[r²SCAN-D4//ωB97X-D3(BJ)] gas-phase dissociative ionization e⁻ + TaEtCl4 → TaEtCl3⁺ (rearranged) + Cl + 2 e⁻ (remark: not checked against measurements): thermochemical reaction threshold ΔE(0 K) = 10.52 eV
[r2SCAN meta-GGA] beta-Si3N4 in P63/m, C on N's site next to interstitial H, charge 0, Cs symmetry, local vibrational mode: the highest of 2, mainly a stretch of C-H: harmonic vibrational frequency = 2929 cm^-1, harmonic vibrational frequency of the deuterated defect (H → D) = 2145 cm^-1, ω_harm (¹²C → ¹³C at the defect's C) = 2922 cm^-1
[r²SCAN-D4//ωB97X-D3(BJ)] gas-phase dissociative electron attachment e⁻ + AlCl(NEt2) → AlCl⁻ + NEt2 (remark: not checked against measurements): thermochemical reaction threshold ΔE(0 K) = 1.66 eV
[r2SCAN meta-GGA] baddeleyite (ZrO2), V_O center, O site with 4 Zr ligands, mean bond length 2.21 Å, net spin moment 0 μB when the charge is 0 and 1 μB when it is -1 (remark: such values missed their lab check): structural relaxation energy of the q = 0 state from the atomic positions of the q = -1 state = 0.60 eV, Huang–Rhys factor S for relaxation in charge state 0 from the geometry of charge state -1 = 12, effective harmonic phonon energy of the q = 0 potential energy curve in the 0/-1 configuration coordinate diagram = 37 meV, effective harmonic phonon energy of the q = -1 potential energy curve in the 0/-1 configuration coordinate diagram = 31 meV
[ωB97X-D3(BJ)] the transition state of the gas-phase reaction HfCp2Cl2 + SiH3OH → Hf(OSiH3)Cp2Cl + HCl, singlet path; second reactant: a molecular model of a lone silanol, in its smallest model; surface modeled: silica: imaginary frequency ν‡ (absolute value) = 130 cm^-1, Hirshfeld charge of the first reactant fragment = 0.02 e
[PBEsol on HSE06 geometries] diamond cubic Si in Fd-3m, Cu on Si's site, charge 0, spin 1/2, about Cs symmetry, nucleus: Si with 4 Si at 2.34 to 2.36 Å, 2.34 Å from the atom with the most spin, mean of 2 alike (remark: not the lowest state that a search found; not HSE06's ground state; a mean over unlike nuclei or directions; may be spin-contaminated; sensitive to the k-mesh; the isotropic part lacks core polarization): isotropic part of the ²⁹Si hyperfine tensor = -9.02 MHz, anisotropic ²⁹Si hyperfine constant b (A∥ = a + 2b) = -3.81 MHz
[r²SCAN+rVV10] sixfold-coordinated site on the α-AlF3 (01-12) surface, ligand transfer F* + AlCl(CH3)2 → CH3* + AlFCl(CH3), which hands CH3 to a top Al atom (originally bonded to 6 F), A = 1.92 nm² per surface cell: ZPE contribution to the adsorption energy of the unreacted adsorbed state = 0.06 eV, zero-point vibrational energy correction to the overall reaction energy, separated reactants to separated products = 0.00 eV
[rev-vdW-DF2] adsorbed CH3CHCH3 on Al-terminated Al3Ti(110) (remark: this method missed its lab check): formation energy (reference species: CH4(g), H2(g)) = 1.76 eV
[transition-state theory on r²SCAN+rVV10] amorphous HfO2 surface with an OH density of 6.7 nm⁻², reaction O-H* + HfCl4 → O-HfCl3* + HCl at a full inhibitor layer of hexanethiol (bound by HexSH + OH* → C6H13S* + H2O; 4.2 per nm²), less one molecule per cell,, 1.19 nm² periodic slab, gas held at 10 Pa (remark: not checked against measurements; a higher saddle may lie on the way; an unconfirmed saddle; one patch of a glass that a learned potential made; the separated products may be too high; with estimated vibrations): log10 of the net turnover frequency in s⁻¹ at 150 °C, neglecting competing reactions = 3.6, log10 of the net turnover frequency in s⁻¹ at 250 °C, neglecting competing reactions = 4.1, log10 of the net turnover frequency in s⁻¹ at 350 °C, neglecting competing reactions = 4.1
[rev-vdW-DF2] gamma′-Ni4N (remark: only collinear orders in a small cell were searched): net moment m per formula unit = 1.44 Bohr magnetons, maximum atomic magnetic moment μ_max = 0.65 Bohr magnetons
[ωB97M-V/SMD//B3LYP-D4 with 12 explicit outer waters] aqueous half-reaction [Cu(CHN4)(H2O)4]⁺ + e⁻ ⇌ [Cu(CHN4)(H2O)2] + 2 H2O, ligand, in any protonation state: tetrazolate (remark: the method's mean absolute error on like measurements is 0.19 V): standard potential E° vs. SHE = 0.25 V
[CCSD(T)//PBE0-D3(BJ)] gas-phase reaction Ge(OEt)4 → GeH(OEt)3 + MeCHO (remark: not checked against measurements): one-step enthalpic barrier at 298 K = 261.6 kJ/mol
[rev-vdW-DF2//r²SCAN+rVV10] clean TiN(100), bis(ethylcyclopentadienyl)ruthenium adsorbed on a full inhibitor layer of hexafluoroacetylacetone (enol) (bound by Hhfac → C5HO2F6* + ½ H2; 2.8 per nm²), less one molecule per cell,, slab cell with a surface area of 1.78 nm² (remark: not checked against measurements; its electronic state is in doubt): energy of molecular adsorption, with negative values meaning bound = -0.51 eV
[HSE06 (partly with r²SCAN force constants) + T-matrix and Boltzmann transport] MgO, N_i center, N_defect = 1e20 cm^-3, charge state -1, free-carrier scattering omitted (remark: the same calculation in r2SCAN missed its lab check on dopants that give free carriers; the defect's scattering is probably a little low): LTC at 300 K with a 20 nm boundary MFP = 15.5 W m⁻¹ K⁻¹, LTC at 300 K with a 100 nm boundary MFP = 23.6 W m⁻¹ K⁻¹, LTC at 300 K with a 1000 nm boundary MFP = 31.6 W m⁻¹ K⁻¹
[HISS] 4H-SiC in P63mc, Tc on Si's site, on the hexagonal site of Si, net spin 1 μB at charge 0 and 0 μB at charge -1 (remark: such values missed their lab check): vertical emission energy for radiative electron capture at charge state 0 = 0.67 eV, vertical photoionization energy for electron emission from charge state -1 = 1.21 eV, vertical optical emission energy, defect to valence band, charge -1 before capture = 2.47 eV, vertical optical ionization energy, hole to the valence band, initial charge state 0 = 3.01 eV
[PBE0-D3(BJ)/SMD//B3LYP-D4] the aqueous cleavage of the Si-F bond of Si(OH)3-F by water (helped by NH4⁺), 3 further explicit waters, etchant at 1 mol/L, associative path (remark: this method missed its lab check; in ωB97M-V/SMD it lies below a neighboring minimum, so is no barrier from that side): G(TS2) − G(separated reactants) for H transfer at 25 °C = 42.7 kJ/mol
[r²SCAN ΔSCF] O-enriched TiN(001)/monoclinic HfO2(010)/TiN(001) heterostructure (O excess of 3.7 nm⁻²), Hf atom (bonded to 5 O at 1.94 to 2.27 Å and 1 F at 2.20 Å; bonded to the added F; 3.0 Å into the monoclinic HfO2(010) from the electrode's outer plane) at F on O's site (2.0 Å into the monoclinic HfO2(010) from the electrode's outer plane) in a stack (remark: atoms' shifts narrowly missed their lab check; one small model of the interface; a final state screened by an electron from the metal, up to 1 eV under the poorly screened one; the shift's zero is unsure by a few tenths of an eV; the frozen core made Hf's shifts 21% too large in test molecules): Hf 4f core-level shift relative to the mean binding energy 3 to 5.5 Å from the metal in defect-free monoclinic HfO2(010) = -0.02 eV
[LAK on r²SCAN geometries] a-InGaO (In:Ga = 1:5), O atom (bonded to 3 Ga; 3.29 Å from the defect) at interstitial H (charge +1; as a hydroxyl; nearest metals Ga at 2.5 Å, Ga at 2.5 Å, Ga at 2.7 Å, Ga at 2.8 Å and Ga at 3.1 Å) (remark: such values missed their lab check; a learned potential made the glass): ¹⁷O quadrupole coupling C_Q (eQV_zz/h) = 5.15 MHz
[DD-r²SCAN] monoclinic Ga2O3, Ag_Ga center, most favourable atomic arrangement for each defect charge (remark: the supercell may bias an open shell's anisotropy; not checked against measurements): rate of change of formation energy with (001) in-plane biaxial tensile strain at charge 0 = -123 meV/%, slope of defect formation energy vs. axial tensile strain, uniaxial stress in the [100] direction, q = 0 = -24 meV/%
[PBEsol ΔSCF on HSE06 geometries] SiO2 on Si(001) (model 2), O atom (bonded to 2 Si at 1.57 to 1.81 Å with an angle of 158°; 2.2 Å from the defect's centre; 2.1 Å into the amorphous SiO2 from the interface) at interstitial H (charge -1; 3.8 Å into the amorphous SiO2 from the interface) in a stack (remark: atoms' shifts narrowly missed their lab check; one small model of the interface): ΔEB(O 1s) relative to the same atom in the defect-free system = -2.53 eV, initial-state term of ΔEB(O 1s) relative to the same atom in the defect-free model = -2.26 eV, final-state term of ΔEB(O 1s) relative to the same atom in the defect-free model = -0.27 eV
[scalar-relativistic Hartree-Fock] pair of neutral V and Ge atoms in vacuum, lowest electronic state found, classical scattering, repulsive part of the potential, vs. center-of-mass energy (remark: not checked against measurements): transport cross-section σtr at E = 100 eV = 3.78 Å², transport cross-section σtr at E = 300 eV = 2.26 Å², transport cross-section σtr at E = 1000 eV = 1.13 Å², transport cross-section σtr at E = 3000 eV = 0.575 Å²
[PBEsol + defect scattering theory] RuAl in Pm-3m, cubic, Re_Al center (remark: not checked against measurements): Δρ0/c in the dilute limit = 5.25 μΩ cm per at.%
[r2SCAN meta-GGA] (214) twin boundary in MoSi2 with the C11b structure: radius of the largest interstitial hole, to the nearest nucleus = 2.28 Å
[r²SCAN with HSE06 band edges] Ge, Ru_Ge center, growth conditions chosen to minimise the dopant's formation energy, chemical potentials of -0.82 eV (Ru) and 0 eV (Ge) referenced to the elements (remark: an unsure finite-size correction; not checked against measurements): formation energy at the VBM for charge state 0 = 2.00 eV, formation energy at the VBM for charge state -1 = 2.58 eV, ΔHf (EF = E_VBM + Eg/2) = 2.00 eV